{"formula": "sodium aluminum molybdate (NaAlMo2O8)", "sg": "C2/c", "xc": "HSE06", "theoretical bandgap [eV]": 5.32, "lab value": "optical gap = 4.5 eV (monoclinic, ceramic, diffuse reflectance)"}
{"formula": "tin antimonide (SnSb)", "sg": "P-3m1", "xc": "r2SCAN+rVV10, from the optical spectrum", "conduction-electron plasma energy [eV]": 5.35}
{"formula": "dithallium sulfide (Tl2S)", "sg": "P6_3/mmc", "xc": "HSE06+D3", "net magnetic moment μ [μB/atom]": 0.00}
{"formula": "Ga8S9", "sg": "P-3m1", "xc": "r²SCAN", "V/N [Å³/atom]": 22.1}
{"formula": "InSnSeCl", "sg": "Pmn21", "xc": "HSE06 with spin-orbit coupling", "minimum direct gap minus fundamental gap from HSE06 with spin-orbit coupling [eV]": 0.23, "HSE06 energy gap without minus with spin-orbit interaction [eV]": 0.04}
{"formula": "CaCd2Sb2", "sg": "P-3m1", "xc": "evGW0 from PBE", "Eg^dir (evGW₀) [eV]": 0.80}
{"formula": "Ca2SnS4", "sg": "Cmmm", "xc": "r2SCAN+rVV10", "net magnetic moment μ [μB/atom]": 0.00}
{"formula": "AlB2-type ScZn2", "xc": "r²SCAN", "E_form [eV per atom]": -0.41}
{"formula": "HoBiThO2", "sg": "I4mm", "xc": "PBEsol", "V/N [Å³/atom]": 19.6}
{"formula": "Pd6Zn2SiP", "sg": "P4mm", "xc": "PBEsol", "D_calc [g/cm³]": 9.46, "D(EF) [per eV per atom]": 0.42}
{"formula": "Pd2Ga3", "sg": "P-3m1", "xc": "r²SCAN", "intrinsic resistivity at 300 K [micro-ohm cm]": 18.0}
{"formula": "YIrP", "sg": "P63/mmc", "xc": "PBEsol with the coupling to phonons", "electronic specific heat coefficient γ [mJ/(mol K²)]": 8.22}